At the r2SCAN-D4//PBE0-D3(BJ) level, the gas-phase reaction Ta(NEtMe)5 → Ta(NEtMe)4 + NEtMe (remark: not checked against measurements) shows a bond dissociation enthalpy at 298 K of 267.0 kJ/mol. According to PBEsol on r2SCAN+rVV10 geometries, Y-for-Hf substitution at the (010)-plane 180° ferroelectric domain wall in o-phase (Pca2_1) HfO2 (with the tetragonal pattern kept and the polar layers in register, at -1% biaxial strain across the polar axis, charge -1, defect at (0, 0, 0) of the non-polar parent's cell, one defect per 53 Å² of wall, wall moving with oxygen staying in its cation tetrahedron) (remark: not checked against measurements) has a barrier for the same area of wall without the defect of 0.182 eV. According to LAK on r2SCAN geometries, an O atom (neighbours In at 2.09 Å (which has 5 O), In at 2.15 Å (5 O), In at 2.31 Å (5 O), In at 2.51 Å (5 O); 2.47 Å from the defect) at an O vacancy (charge +2; the missing O was bonded to 4 In; nearest metals In at 2.2 Å, In at 2.5 Å, In at 2.6 Å, In at 2.6 Å and In at 3.7 Å) in amorphous In-Ga-Zn oxide (In:Ga:Zn = 10:1:1) (remark: such values missed their lab check; a learned potential made the glass) has a quadrupole coupling C_Q of ¹⁷O of -3.69 MHz and a field-gradient asymmetry η of 0.78. According to LAK on r2SCAN geometries, an O atom (bonded to 3 In and 1 Zn; to 3 In without the defect; 3.78 Å from the defect) at interstitial H (charge -1; as H on metal; nearest metals Zn at 1.6 Å, In at 2.1 Å, Ga at 2.7 Å, In at 2.8 Å and In at 3.3 Å) in amorphous In-Ga-Zn oxide (In:Ga:Zn = 2:2:1) (remark: such values missed their lab check; a learned potential made the glass; usually not the lowest form at this charge; includes a lasting rearrangement of the glass) has a quadrupole coupling C_Q of ¹⁷O of -3.04 MHz. At the RPBE//rev-vdW-DF2 level, the reaction MoO(OH)* → MoO2* + H* on Si-terminated hexagonal MoSi2(10-11) shows an activation barrier from the adsorbed reactant of 0.71 eV. At the r2SCAN ΔSCF on r2SCAN+rVV10 geometries level, a C atom (in C4H10Al; bonded to 2 H, C and Al; one of 2 alike) of the adsorbed product of the step Si-H* + AlEt3 → Si-AlEt2* + C2H6 on Si(100)-(2×1), with one H on each dimer atom (coverage 0.85 per nm²) (remark: not checked against measurements; the product may have lower forms) shows a core-level C 1s binding-energy shift (relative to C bonded to 2 H, C and Al in gaseous AlEt3) of -1.05 eV, an initial-state part of the C 1s shift (relative to C bonded to 2 H, C and Al in gaseous AlEt3) of 0.52 eV and a final-state (screening) part of the C 1s shift (relative to C bonded to 2 H, C and Al in gaseous AlEt3) of -1.57 eV. At the ωB97M-V//r2SCAN+rVV10 level, the reaction H* + H* → H2(g) (recombinative desorption) at the two atoms of one dimer (Si-H and Si-H) on H-passivated Si0.5Ge0.5(001) with a 2×1 reconstruction (slab model with a 2.46 nm² lateral cell) (remark: not checked against measurements; one random arrangement of the alloy) shows a reaction energy (to the separated products) of 2.35 eV, a reaction energy (to the adsorbed products, before desorption) of 2.27 eV and a desorption energy of the gaseous product of 0.07 eV. According to r²SCAN, Pt-Al divacancy in Pt2Al3 (space group P-3m1) (remark: this method missed its lab check on diffusion in compounds; a lower path may exist) has a migration barrier (in the basal plane) of 1.74 eV, an activation energy of diffusion, formation plus migration (in the basal plane, stoichiometric crystal at 300 °C) of 4.57 eV, a migration barrier (along c) of 2.45 eV and an activation energy of diffusion, formation plus migration (along c, stoichiometric crystal at 300 °C) of 5.27 eV. At the r2SCAN-D4//PBE0-D3(BJ) level, the gas-phase reaction TiCp2Cl2 + NH3 → TiCp2Cl(NH2) + HCl (remark: not checked against measurements) shows a reaction enthalpy at 298 K of 82.6 kJ/mol. According to rev-vdW-DF2 with HSE06 band edges, a lithium atom occupying a zinc lattice site in zinc telluride (Δμ_i = 0 for all elements, relative to the elemental phases) (remark: not checked against measurements) has a formation energy with Fermi level in mid gap of -0.85 eV and a most stable charge with Fermi level in mid gap of -1 e. At the PBE0-D3(BJ)/SMD//B3LYP-D4 level, the aqueous cleavage of the Si-N bond of Si(OSiH3)2(OH)-NHSiH3 (a cluster model of silicon oxynitride) by water (helped by H3PO4) (3 further explicit waters, etchant at 1 mol/L, associative path) (remark: this method missed its lab check; in ωB97M-V/SMD it lies below a neighboring minimum, so is no barrier from that side) shows a Gibbs energy of the second transition state relative to the separated reactants (H transfer, 25 °C) of 33.0 kJ/mol and a Gibbs energy of the third transition state relative to the separated reactants (Si-N breaks, 25 °C) of 31.5 kJ/mol. According to r2SCAN+rVV10, zinc blende GaN with Be on 18.8% of the cation sites and compensating vacancies on 6.25% of the N sites (stress-free, one quasi-random Ga39Be9N45 cell) has a mean Bader charge of Ga of 1.62 e, a mean Bader charge of Be of 1.72 e and a mean Bader charge of N of -1.75 e. At the rev-vdW-DF2//r2SCAN+rVV10 level, Hf(NO3)4 adsorbed on a full inhibitor layer of (dimethylamino)trimethylsilane (bound by SiMe3(NMe2) → SiC5H14N* + ½ H2; 1.9 per nm²), less one molecule per cell, on Ru(0001) (clean surface) (1.57 nm² of surface per supercell) (remark: not checked against measurements) shows a molecular adsorption energy (negative if bound) of -2.11 eV. At the r²SCAN level, ruthenium in an interstitial position in alpha-alumina (space group R-3c) (in the energetically most favorable arrangement on its migration route) (remark: a rival form or path lies close; the supercell may bias an open shell's anisotropy; not checked against measurements) shows a lowest principal value of the elastic dipole (positive if it expands the crystal) (charge +1, Fermi level at the valence band top) of 19.8 eV, a middle principal value of the elastic dipole (positive if it expands the crystal) (charge +1, Fermi level at the valence band top) of 22.1 eV and a highest principal value of the elastic dipole (positive if it expands the crystal) (charge +1, Fermi level at the valence band top) of 37.1 eV. At the rev-vdW-DF2 level, AlH3I adsorbed on the Al/Sc termination of Al3Sc(111) (remark: a pose with a barely broken bond is lower; some starts fell apart, so it may be short-lived) shows a net Bader charge on the adsorbate of -1.98 e, a work function change on adsorption (one adsorbate per 1.16 nm²) of 0.29 eV and a highest harmonic wavenumber of the adsorbate of 1137 cm-1. At the r²SCAN level, InP (F-43m) with Te on 6.25% of the P sites (1.2×10²¹ cm⁻³) (periodic array of neutral dopants, at the undoped r2SCAN+rVV10 lattice, no spin-orbit coupling) (remark: not checked against measurements; the sampled k-points may miss some valleys) shows a Fermi level above the conduction band edge (undoped host with as many electrons in jellium) of 1.031 eV. At the PBEsol on r2SCAN geometries level, In_Ta substitutional defect in amorphous Ta4N5 (unweighted average over sites) (remark: not checked against measurements; a learned potential made the glass; only 2 sites gave a value; sites were chosen for an easy hop of the host's atom) shows a binding energy to a neighbouring Ta vacancy (positive if they attract) of -0.05 eV. According to r2SCAN-D4//ωB97X-D3(BJ), the gas-phase dissociation InCl2(StBu) → InCl(StBu) + Cl (remark: not checked against measurements) has a bond dissociation energy at 0 K of 3.76 eV. At the r²SCAN level, a Ga atom (bonded to 4 O at 1.83 to 1.93 Å) in a-GaZnO (Ga:Zn = 1:5) (pristine structure from quench run 1) (remark: such values missed their lab check; a learned potential made the glass; the sign means little, as η is near 1) shows a quadrupole coupling C_Q of ⁷¹Ga of 13.6 MHz and a field-gradient asymmetry η of 0.90. At the HSE06 on r2SCAN geometries level, an O atom (bonded to 2 Ga and 2 Zn; 2.60 Å from the defect) at an O vacancy holding one H (charge -1; as H on metal; the missing O was bonded to 1 In, 1 Ga and 2 Zn; nearest metals Zn at 1.6 Å, In at 1.6 Å, Zn at 2.1 Å, Zn at 2.4 Å and Ga at 2.9 Å) in amorphous oxide with a metal composition of In:Ga:Zn = 1:1:4 (remark: such values missed their lab check; a learned potential made the glass; it may ionize in a larger cell; metals trap two of the electrons, and in HSE06 such forms are almost never as stable as charge +1) shows a quadrupole coupling C_Q of ¹⁷O of 3.40 MHz. At the PBE0-D3(BJ) on r2SCAN+rVV10 geometries level, the reaction P-O + HF → P-F + H-O of one molecule with one P-O bond in Si32P4O74 model of phosphosilicate glass with one phosphorus atom per eight silicon atoms (at a representative 1.55 Å P–O bond, attacked P coordinated by 4 O, leaving O by 1 P and 1 Si, P–O–Si angle 147°) (remark: the glass is a bond-switching model; the highest of 3 saddles; the H passes by way of another atom; a higher saddle may lie on the way) shows a calculated gap of the cell at Γ (at the transition state) of 7.50 eV. According to r2SCAN+rVV10, a free-standing (211) film of 5 cation layers cut from antipolar orthorhombic (Pbca) HfO2 (indexed on a 10.0 × 5.2 × 5.0 Å cell, with 4 H2O taken up on each face per 89 Å² cell) (remark: this method missed its lab check) has a surface energy (mean of both faces, relative to the crystal and free H2O at 0 K) of 0.51 J/m2 and an energy change from the bare film (per H2O taken up, negative if favorable) of -1.572 eV. According to one-shot HSE06 on r2SCAN+rVV10 orbitals and geometries, a Pca2_1 Hf0.5Zr0.5O2 (100) slab in vacuum (12 cation layers) (c-axis polarization, alternating hafnium and zirconium planes, uncovered surfaces) (remark: not checked against measurements; the k-mesh can miss a band edge) has an ionisation energy (polarization's positive face) of 7.89 eV, an ionisation energy (polarization's negative face) of 8.35 eV, an electron affinity (polarization's positive face) of 3.04 eV, an electron affinity (polarization's negative face) of 3.50 eV and a calculated band gap (counting any surface states) of 4.85 eV. According to ωB97M-V/SMD//B3LYP-D4, the aqueous cleavage of the Si-O bond of Si(CH(CH3)2)(OH)2-OSiH3 (a cluster model of a low-k film or a silane's monolayer) by HF with H3O⁺ (explicit solvation by 3 extra waters, 1 molar etchant in preassociated form, associative channel) (remark: this method missed its lab check) has a Gibbs energy barrier at 25 °C (largest rise from the reactants or any minimum reached first) of 67.1 kJ/mol and a log10 of the Eyring rate per bond in s⁻¹ (25 °C, 1 mol/L of preassociated etchant) of 1.0. According to scalar-relativistic PBE0, the In–Cs pair (neutral atoms, isolated) (collision: head-on, energy: CM frame, electronic state: lowest found) (remark: not checked against measurements) has a distance of closest approach (at 1 eV) of 2.537 Å, a distance of closest approach (at 3 eV) of 2.289 Å, a distance of closest approach (at 10 eV) of 1.947 Å, a distance of closest approach (at 30 eV) of 1.618 Å, a distance of closest approach (at 100 eV) of 1.276 Å and a distance of closest approach (at 300 eV) of 1.006 Å. At the LAK on r2SCAN geometries level, an In atom (bonded to 5 O; 3.81 Å from the defect) at an O vacancy (charge +2; the missing O was bonded to 4 In; nearest metals In at 2.0 Å, In at 2.2 Å, In at 2.5 Å, Ga at 3.2 Å and In at 3.5 Å) in a-InGaO (In:Ga = 1:2) (remark: such values missed their lab check, which had only other elements; a learned potential made the glass; includes a lasting rearrangement of the glass; the sign means little, as η is near 1) shows a quadrupole coupling C_Q of ¹¹⁵In of 198 MHz. At the HSE06 on r2SCAN geometries level, an O atom (of a hydroxyl; neighbours Ga at 1.97 Å (which has 4 O), Zn at 1.97 Å (4 O), In at 2.33 Å (6 O); H at 0.977 Å; 0.98 Å from the defect) at interstitial H (charge -1; as a hydroxyl; nearest metals Ga at 2.4 Å, Zn at 2.5 Å, Ga at 2.8 Å, Ga at 2.9 Å and In at 3.0 Å) in amorphous oxide with a metal composition of In:Ga:Zn = 4:2:3 (remark: such values missed their lab check; a learned potential made the glass; it may ionize in a larger cell; metals trap two of the electrons, and in HSE06 such forms are almost never as stable as charge +1; includes a lasting rearrangement of the glass) shows a quadrupole coupling C_Q of ¹⁷O of -6.12 MHz and a field-gradient asymmetry η of 0.61. At the optB88-vdW//rev-vdW-DF2 level, N2H4(ads) → 2 NH2(ads) on Mo(110) with 3.6 preadsorbed Br atoms per nm² (slab area 1.12 × 10⁻¹⁴ cm² per cell) (remark: not checked against measurements) shows a reaction energy (each species adsorbed separately) of -2.61 eV. At the r2SCAN+rVV10 level, polar o-HfO2 co-doped with cation-site Nb (3.12%) and anion-site N (1.56%) (σ = 0, single SQS configuration, Hf31NbO63N) (remark: not checked against measurements) shows a lattice constant a of 5.231 Å, a lattice constant b of 5.013 Å and a lattice constant c of 5.043 Å. At the r²SCAN level, a Zn atom (bonded to 4 O; 3.72 Å from the defect) at an O vacancy (charge 0; the missing O was bonded to 2 Ga and 1 Zn; nearest metals Ga at 1.6 Å, Ga at 1.6 Å, Zn at 2.9 Å, Zn at 3.4 Å and Zn at 3.4 Å) in a-GaZnO (Ga:Zn = 1:2) (remark: such values missed their lab check; a learned potential made the glass; includes a lasting rearrangement of the glass) shows a quadrupole coupling C_Q of ⁶⁷Zn of 18.2 MHz and a field-gradient asymmetry η of 0.84. At the r2SCAN+rVV10 in VASP level, the SiHCl3 adsorption complex on clean W(110) (associative (non-dissociative) adsorption at 0.88 nm⁻²) (remark: this method missed its lab check; at best metastable, as a reacted form is lower in r2SCAN+rVV10) shows an adsorption energy (negative if bound) of -0.71 eV. At the rev-vdW-DF2 level, an adlayer of dmap on Ni(111) (1.32 nm² cell, dmap: 1-dimethylamino-2-propoxide) shows a work function (0.8 per nm²) of 4.13 eV, a mean Bader charge per adsorbate (0.8 per nm²) of -0.43 e, a work function (1.5 per nm²) of 3.39 eV, a mean Bader charge per adsorbate (1.5 per nm²) of -0.49 e, a work function (2.3 per nm²) of 2.90 eV and a mean Bader charge per adsorbate (2.3 per nm²) of -0.53 e.